{"compound": "H-terminated Si(001)-(2×1) under +3.0% biaxial strain", "system": "neutral Ge atom on Si's site, 2.51 nm² supercell", "method": "RPBE//r2SCAN+rVV10", "remark": "r2SCAN+rVV10 missed its lab check", "energy change on moving the atom from the ninth layer to the top layer [eV]": 0.09, "E(layer 2) − E(layer 9) [eV]": -0.02, "segregation energy from layer 9 to layer 3 (between dimer rows), negative if favorable [eV]": -0.06, "ΔE_seg (L9 → L3, sub-dimer-row site), <0 favourable [eV]": 0.05, "segregation energy to the 4th atomic layer from the 9th, between the dimer rows (negative = energetically favored) [eV]": -0.05, "segregation energy to the 4th atomic layer from the 9th, under a dimer row (negative = energetically favored) [eV]": 0.04}
{"compound": "bromine-terminated Si(001)-2×1 surface", "system": "neutral As atom on Si's site, 2.36 nm² supercell", "method": "HSE06-D3(BJ)//r2SCAN+rVV10", "remark": "r2SCAN+rVV10 missed its lab check; its electronic state is in doubt", "energy change on moving the atom from the ninth layer to the top layer [eV]": 0.52, "E(layer 2) − E(layer 9) [eV]": -0.07, "segregation energy from layer 9 to layer 3 (between dimer rows), negative if favorable [eV]": 0.12, "ΔE_seg (L9 → L3, sub-dimer-row site), <0 favourable [eV]": -0.12, "segregation energy to the 4th atomic layer from the 9th, between the dimer rows (negative = energetically favored) [eV]": 0.06, "segregation energy to the 4th atomic layer from the 9th, under a dimer row (negative = energetically favored) [eV]": -0.05}
{"compound": "hydrogen-terminated Ge(001)-2×1 surface", "system": "neutral P atom on Ge's site, 1.28 nm² supercell", "method": "HSE06-D3(BJ)//r2SCAN+rVV10", "remark": "r2SCAN+rVV10 missed its lab check", "energy change on moving the atom from the ninth layer to the top layer [eV]": -0.22, "E(layer 2) − E(layer 9) [eV]": -0.24, "segregation energy from layer 9 to layer 3 (between dimer rows), negative if favorable [eV]": 0.11, "ΔE_seg (L9 → L3, sub-dimer-row site), <0 favourable [eV]": -0.30, "segregation energy to the 4th atomic layer from the 9th, between the dimer rows (negative = energetically favored) [eV]": 0.07, "segregation energy to the 4th atomic layer from the 9th, under a dimer row (negative = energetically favored) [eV]": -0.17}